(101)-oriented α-cristobalite SiO₂ with surface concentrations of 2.4 × 10¹⁴ OSi(CH3)3/cm² and 2.4 × 10¹⁴ OH/cm², C atom (in C2HF3O2; bonded to 3 F and C) of reacted CF3COOH (turned into C3H4F3O2 (with CH3 from the slab, on Si)), areal coverage of 0.61 per square nanometer | PBEsol ΔSCF on r2SCAN+rVV10 geometries (remark: not checked against measurements; one of several forms of this termination; other products may be lower) | C 1s core-level shift with respect to C bound to 3 F and another C in gaseous CF₃COOH -2.03 eV